Calculated properties

Formula; Case; Method; Remark; out-of-plane IR intensity per cell [km/mol]
α-cristobalite SiO2(101) with 4.9 single silanols per nm²; "band of the bend of CH bonded to two C and Ru (the 2nd highest in wavenumber of 5 such; one mode per cell) at the reacting site before the step O-Ru(C5H5)* + HCOOH → O-Ru(O2CH)* + CpH (earlier: RuCp2 binds at O-H and loses Cp as CpH), 1.6 nm² cell"; DFT-PBEsol; not checked against measurements; 0.0